{"compound": "Tl₂CaThTe₄", "space_group": "P2/m, no. 10", "method": "r²SCAN+rVV10", "effective mass of electrons [mₑ]": 1.10}
{"compound": "KSO₃Cl (potassium chlorosulfate)", "space_group": "Pnma, no. 62", "method": "DFT-r2SCAN", "effective mass of electrons [mₑ]": 1.90}
{"compound": "K₃PaSn₂O₆", "space_group": "P3̄m1, no. 164", "method": "DFT-r2SCAN", "effective mass of electrons [mₑ]": 2.40}
{"compound": "Ag₂GeO₂F₂", "space_group": "C2/m, no. 12", "method": "DFT-r2SCAN", "effective mass of electrons [mₑ]": 0.35}